DFT results

r²SCAN predicts that the (100) surface plane of clinosafflorite (CoAs2) (outermost layer As, subsurface Co) has a mean tensile surface stress (τ11 + τ22)/2 of 0.7 N/m.
HSE06 predicts that F(O) in Hf7ZrO16 (hafnium zirconium oxide) in P1 (1a (0.19, 0.55, 0.4)) has a donor level (+1/0) above Ev of 5.30 eV, a donor level (+1/0) below Ec of 0.61 eV, an acceptor level (0/-1) above Ev of 5.77 eV and an acceptor level (0/-1) below Ec of 0.13 eV.
r²SCAN predicts that the (111) surface plane of Ba2CaPd3O6 (barium calcium palladium oxide) in Fmmm (outermost layer O, subsurface CaPdO) has an outward relaxation of surface O atoms relative to the slab center of -0.38 Å.
r2SCAN+rVV10 with HSE06 band edges predicts that Se(As) in BaGe2As2 in P42mc has a donor level (+1/0) above Ev of 0.69 eV and a donor level (+1/0) below Ec of 0.01 eV.
r²SCAN predicts that the MgB2C2(112) surface in Cmce (outermost layer half a plane of B4C2, subsurface C) has a work function Φ of 4.52 eV.
HSE06 gives S(i) in As2SeS2 in P21/c (remark: further charges may be stable) a transition level (+2/0) above Ev of 0.10 eV and a transition level (+2/0) below Ec of 1.69 eV.
r2SCAN+U predicts that the SrMn(SeO3)2(001) surface in P21/c (outermost layer MnSeO, subsurface half a plane of O, half a plane of O and O) has a local moment on the manganese atoms nearest the surface of 4.08 μ_B.
r2SCAN with HSE06 band edges predicts that Si(Al) in BaAl4S7 (barium aluminum sulfide) in Pmn21 (site multiplicity 4, Wyckoff letter b, coordinates 0.12, 0.67, 0.4) has a donor level (+1/0) above Ev of 2.97 eV and a donor level (+1/0) below Ec of 1.18 eV.
r2SCAN+rVV10 with HSE06 band edges predicts that K vacancy in KCuS in Pnma (in the growth that favours it most) (remark: further charges may be stable) has a defect formation energy at mid-gap of 1.24 eV.
HSE06 gives the Ga(Zr)-Cl(O) associate in monoclinic ZrO2 a metastable acceptor level (0/-1) above Ev of 5.06 eV, a metastable acceptor level (0/-1) below Ec of 0.15 eV, a metastable double acceptor level (-1/-2) above Ev of 4.92 eV and a metastable double acceptor level (-1/-2) below Ec of 0.28 eV.
r2SCAN+rVV10 with HSE06 band edges gives H(i) in InGaS3 (indium gallium sulfide) in Cmc21 a number of unpaired electrons per defect of charge +1 of 0.00, a number of unpaired electrons per defect of charge 0 of 1 and a number of unpaired electrons per defect of charge -1 of 0.00.
r²SCAN gives the (100) surface of CaMgAg in Pnma (ending in Ca over Mg) an outward relaxation of surface Ca atoms relative to the slab center of -0.13 Å.
r²SCAN predicts that the intermetallic Y11Sn10(001) surface in I4/mmm (outermost layer half a plane of Sn, subsurface 4 Y) has a mean tensile surface stress (τ11 + τ22)/2 of 1.6 N/m.
r²SCAN predicts that the (101) surface of ErSF in P4/nmm (ending in S over F) has a surface energy of 1.10 J m⁻².
r²SCAN gives a random solid solution of Si1.5Ge0.5ON2 in Cmc21 a volume of 12.3 Å^3/atom.
HSE06 predicts that N(i) in Ba2VN3 (barium vanadium nitride) in Cmce has a double donor level (+2/+1) above Ev of 0.27 eV, a double donor level (+2/+1) below Ec of 2.13 eV, a donor level (+1/0) above Ev of 0.53 eV, a donor level (+1/0) below Ec of 1.87 eV, an acceptor level (0/-1) above Ev of 1.79 eV and an acceptor level (0/-1) below Ec of 0.61 eV.
r2SCAN+rVV10 predicts that PaHSeBr in R3m has a net magnetisation M of the isolated layer of 1 μB per formula unit, a layer thickness between outermost atomic planes of 3.74 Å, a single-layer strain on separation from the parent crystal of 0.0 %, a bulk interlayer spacing of 6.82 Å and a minimum interatomic separation between neighbouring layers of 3.83 Å.
r²SCAN gives the (101) surface plane of UCu2Ge2 (uranium copper germanide) in I4/mmm (outermost layer U, subsurface Cu) a work function Φ of 2.44 eV.
r²SCAN gives the Al2(CN2)3(10-11) surface in R-3c (outermost layer N, subsurface CN) an outward relaxation of surface N atoms relative to the slab center of -0.17 Å.
r2SCAN+rVV10 gives the C4H14CdCl4N2(011) surface in P21/c (outermost layer HCl, subsurface H, from the bulk band edges) a CBM depth below vacuum of 2.51 eV.
r²SCAN gives the (100) surface plane of Nb4CoP (niobium cobalt phosphide) in P4/mcc (outermost layer half a plane of P, subsurface Nb) a surface energy of 2.31 J m⁻².
r2SCAN+rVV10 predicts that the InTeS(001) surface in P21/c (outermost layer InTeS, subsurface InTeS, from the bulk band edges) has a CBM depth below vacuum of 5.21 eV.
r2SCAN with HSE06 band edges gives Li(Zn) in ZnCN2 in I-42d (remark: further charges may be stable) a zero-phonon line (ZPL) for electron capture at q = 0 of 3.81 eV, a relaxation energy for electron capture in charge state 0 of 0.85 eV, an avg. phonon energy (e⁻ capture at q = 0) of 44 meV, a Huang–Rhys factor (lower bound) for electron capture in the 0 charge state of 19.2, a classical barrier for electron capture by multiphonon emission at a center of charge 0 of 2.55 eV and a PL peak position for radiative electron capture by the 0 charge state of 2.95 eV.
HSE06 predicts that interstitial In in In3AlN4 in Cm (remark: further charges may be stable) has a triple donor level (+3/+2) above Ev of 1.30 eV, a triple donor level (+3/+2) below Ec of 0.11 eV, a double donor level (+2/+1) above Ev of 1.36 eV, a double donor level (+2/+1) below Ec of 0.05 eV, a donor level (+1/0) above Ev of 1.40 eV and a donor level (+1/0) below Ec of 0.01 eV.